DFT results

At the DFT-r2SCAN level, chalcopyrite MgP₂Si shows a one-dimensional rms displacement of Mg atoms at 0 K of 0.060 Å, a one-dimensional rms displacement of Si atoms at 0 K of 0.048 Å and a one-dimensional rms displacement of P atoms at 0 K of 0.050 Å. At the r²SCAN+rVV10 level, AlScSe₃ (Ama2, No. 40) shows a nearest-neighbour bond length d(Al–Se) of 2.35 Å and a nearest-neighbour bond length d(Sc–Se) of 2.65 Å. At the PBEsol + spin-orbit coupling level, AlIr₂Nb (P4/mmm, No. 123) shows a maximum phonon energy of 49 meV. According to r²SCAN+U, ZnScMo3O8 (Cc) has a u_rms(Mo) along a at 298 K of 0.066 Å, a √⟨u_b²⟩ of Mo at 298 K of 0.065 Å, an rms displacement of Mo along c at 298 K of 0.069 Å, a u_rms(O) along a at 298 K of 0.077 Å, a √⟨u_b²⟩ of O at 298 K of 0.078 Å and an rms displacement of O along c at 298 K of 0.084 Å. According to DFT-r2SCAN, AuCuS₄ (P2/c, No. 13) (at 300 K) has a lattice thermal conductivity (kL) of 6.8 W/m·K, a lattice thermal conductivity κ_pure of isotopically pure material of 6.8 W/m·K, a polycrystalline lattice thermal conductivity (100 nm grain size) of 3.4 W/m·K, a lattice thermal diffusivity of 3.5 mm²/s, a CV of 1.95 MJ/(m³ K) and a heat-capacity-weighted anharmonic linewidth-to-frequency ratio in percent of 2.2. At the DFT-r2SCAN level, AlBa₂O₆Ta (Fm-3m, No. 225) shows an averaged Ba self-IFC of 157 N/m, an averaged Al self-IFC of 204 N/m, an averaged Ta self-IFC of 487 N/m and an averaged O self-IFC of 191 N/m. At the DFT-r2SCAN level, Cd₂OSe (I-42d, No. 122) (at 300 K) shows a phonon frequency at 50% of cumulative κ_lat (grain size 100 nm) of 42 cm⁻¹ and a phonon frequency at 90% of cumulative κ_lat (grain size 100 nm) of 108 cm⁻¹. According to DFT-r2SCAN, KZn2(BO3)Cl2 (R32) (remark: signs depend on the cell's orientation) has a piezoelectric coefficient d11 of 2.5 pC/N and a piezoelectric coefficient d14 of -5.6 pC/N.